Computed values

As measured, Li2SrSnS4 (tetragonal, I-42m) at ambient pressure has a band gap of 3.1 eV. At the DFT-PBEsol level, Li2SrSnS4 [I-42m] (at 2 GPa) shows a computed minimum vertical band gap of 2.412 eV.

At the rev-vdW-DF2 level, Mo3VS7Se [No. 156] (biaxial ε∥ = -1%, (0001) plane) shows a lattice parameter a of 3.152 Å, a c-axis lattice parameter of 24.68 Å, a mass density of 5.024 g/cm3, a mean distance to the closest neighbouring atom of 2.399 Å, a min. Se–1NN distance of 2.521 Å and a maximum distance from Se to its first-shell neighbors of 2.521 Å.

At the DFT (LDA) level, LaCrGe3 [P63/mmc] (no spin) (remark: doubtful: it includes the strain energy of another functional's geometry) shows an energy difference ΔE relative to the ferromagnetically initialised solution of 28.39 meV per Cr atom.

At the DFT-PBE level, ScYGa2N4 [No. 160] (keeping the ScInGa2N4 lattice) shows a mean distance to the closest neighbouring atom of 2.201 Å and an Y-site bond length averaged over the 6 nearest neighbours of 2.328 Å.

At the r2SCAN+rVV10 level, TiPdTe4 [No. 164] (keeping the HfPdTe4 lattice) shows a N(E) within ~0.2 eV of EF of 0.449 states/eV per atom.

According to DFT-PBEsol, ScCu2GaO4 [P-3m1] has an effective mass of electrons of 0.47 mₑ.

Experimentally, MnO (cubic, Fm-3m) has a formation enthalpy of -385.1 kJ/mol, or -1.996 eV/atom (298 K). At the DFT-PBEsol level, wurtzite MnO [No. 186] (ferromagnetic configuration) (remark: doubtful) shows an E_f of -1.17 eV atom⁻¹.

At the DFT-PBE level, BC2N [Pmm2] (+4.5% uniaxial strain along [010]) shows a maximum distance from C to its first-shell neighbors of 1.629 Å and a mean lateral strain ε_lat of -0.332 %.